{"compound": "Fe4Co", "space_group": "Fmmm", "system": "(010)-oriented surface, 4.0 Å thick", "method": "r2SCAN", "net magnetization [Bohr magnetons per atom]": 2.66}
{"compound": "MnFe7", "space_group": "I4/mmm", "system": "(100) surface, 9.9 Å film", "method": "HSE06", "net magnetization [Bohr magnetons per atom]": 2.94}
{"compound": "Ti2Pt3Zn", "space_group": "C2/m", "system": "(100)-oriented surface, 12.3 Å thick", "method": "r2SCAN", "net magnetization [Bohr magnetons per atom]": 0.10}
{"compound": "U2ReAl3", "space_group": "P63/mmc", "method": "mBEEF", "net magnetization [Bohr magnetons per atom]": 0.81}
{"compound": "PrAgSb2", "space_group": "P4/nmm", "method": "HSE06", "net magnetization [Bohr magnetons per atom]": 0.51}
{"compound": "L12 TaCo3", "space_group": "Pm-3m", "system": "(311) surface, 4.3 Å film", "method": "r2SCAN", "net magnetization [Bohr magnetons per atom]": 0.77}
{"compound": "Mn2CoZn", "space_group": "F-43m", "system": "(110)-oriented surface, 8.0 Å thick", "method": "HSE06", "net magnetization [Bohr magnetons per atom]": 2.36}
{"compound": "Sc5RhIn4", "space_group": "P4/mmm", "method": "HSE06", "remark": "doubtful", "net magnetization [Bohr magnetons per atom]": 0.05}
{"compound": "Na3HoCl6", "space_group": "P21/c", "method": "PBEsol+SOC", "net magnetization [Bohr magnetons per atom]": 0.39}
{"compound": "CoNi3", "space_group": "P4/mmm", "system": "(110)-oriented surface, 6.9 Å thick", "method": "LDA", "net magnetization [Bohr magnetons per atom]": 0.90}
{"compound": "Ir6NiGa5", "system": "film, in (001) orientation,, approximately 13 Å thick, {110} in cubic notation, with aluminum replacing the outermost gallium", "method": "LDA", "net magnetization [Bohr magnetons per atom]": 0.00}
{"compound": "MnFe3PtNi3", "space_group": "P4mm", "method": "WC", "net magnetization [Bohr magnetons per atom]": 1.79}
{"compound": "RuNi5", "space_group": "Pmmn", "system": "(010)-oriented surface, 7.5 Å thick", "method": "HSE06", "net magnetization [Bohr magnetons per atom]": 1.06}
{"compound": "CoTiO3", "space_group": "R-3", "system": "(0001) surface, 18.4 Å film", "method": "r2SCAN", "net magnetization [Bohr magnetons per atom]": 0.60}
{"compound": "Cs2CuMnI6", "space_group": "I4/mmm", "method": "LDA+U", "net magnetization [Bohr magnetons per atom]": 0.40}
{"compound": "Pu2Rh2In", "space_group": "P4/mbm", "method": "LDA", "net magnetization [Bohr magnetons per atom]": 1.95}
{"compound": "manganese aluminum (MnAl)", "system": "film, in (100) orientation,, approximately 8 Å thick, indexed in the ordered unit cell, with In on the outermost Al sites", "method": "LDA", "net magnetization [Bohr magnetons per atom]": 1.04}
{"compound": "VAlO3", "space_group": "P21/m", "method": "PBEsol+U", "remark": "not the ground state", "net magnetization [Bohr magnetons per atom]": 0.40}
{"compound": "TiVRhGa", "space_group": "F-43m", "method": "HSE06", "net magnetization [Bohr magnetons per atom]": 0.75}
{"compound": "BaLaFeO4", "space_group": "I4mm", "system": "(100)-oriented surface, 7.5 Å thick", "method": "HSE06", "net magnetization [Bohr magnetons per atom]": 0.71}
{"compound": "SrMnRhGe2", "space_group": "I-4m2", "system": "(100) surface, 6.2 Å film", "method": "r2SCAN", "net magnetization [Bohr magnetons per atom]": 0.69}
{"compound": "Sr4MnRe3Si4", "space_group": "I-42m", "method": "r2SCAN+rVV10", "remark": "not the ground state", "net magnetization [Bohr magnetons per atom]": 0.43}
{"compound": "Li4IrO4", "space_group": "I4/m", "system": "(110)-oriented surface, 10.1 Å thick", "method": "PBEsol", "remark": "not the ground state; doubtful: two programs disagree under PBEsol", "net magnetization [Bohr magnetons per atom]": 0.33}
{"compound": "CrIr3", "space_group": "P63/mmc", "method": "PBEsol+SOC", "net magnetization [Bohr magnetons per atom]": 0.16}
{"compound": "SrTiNiAs2", "space_group": "I-4m2", "system": "(100) surface, 5.9 Å film", "method": "HSEsol", "net magnetization [Bohr magnetons per atom]": 0.25}
{"compound": "FrCrSe2", "space_group": "R-3m", "system": "(11-20) surface, 7.7 Å film", "method": "HISS", "net magnetization [Bohr magnetons per atom]": 0.75}
{"compound": "chromium(III) oxide chloride (CrOCl)", "space_group": "Pmmn", "method": "LDA+U", "net magnetization [Bohr magnetons per atom]": 1.00}
{"compound": "L21 ErAg2In", "system": "(110)-oriented surface, 9.7 Å thick", "method": "PBEsol", "net magnetization [Bohr magnetons per atom]": 0.62}
{"compound": "Sc5MnCu4", "space_group": "P4/mmm", "method": "r2SCAN", "net magnetization [Bohr magnetons per atom]": 0.30}
{"compound": "FeCoNi6", "space_group": "Cmcm", "method": "PBEsol", "net magnetization [Bohr magnetons per atom]": 1.04}
{"compound": "Co3Ni", "space_group": "Pm-3m", "method": "LDA", "net magnetization [Bohr magnetons per atom]": 1.36}
{"compound": "Ti4IrCo", "space_group": "P4/mmm", "method": "PBEsol", "remark": "doubtful: the run may have ended in a false, metastable or unconverged electronic or spin state", "net magnetization [Bohr magnetons per atom]": 0.00}